Within r2SCAN, GaSb [#216] (in shear on (110) along [1-10], other stresses relaxed) is found to have a true shear stress at a shear strain of 21% of 4.17 GPa, a true shear stress at a shear strain of 24.5% of 4.40 GPa, a true shear stress at a shear strain of 28% of 4.56 GPa, a true shear stress at a shear strain of 31.5% of 4.55 GPa, a true shear stress at a shear strain of 35% of 4.52 GPa and a true shear stress at a shear strain of 38.5% of 4.45 GPa.
An ordered alloy with O substituting for 1 of 8 N atoms in AlN [#186] (wurtzite structure, neutral Al8N7O cell of symmetry Cm, in shear on (10-10) along [-12-10], other stresses relaxed) was studied in RPBE (remark: may be of another magnetic state; the cell distorts with no load, and only one orientation of that was followed), where its true shear stress at a shear strain of 1.4% equals 1.49 GPa, its true shear stress at a shear strain of 3.5% equals 3.70 GPa, its true shear stress at a shear strain of 5.2% equals 5.48 GPa and its true shear stress at a shear strain of 6.1% equals 6.29 GPa.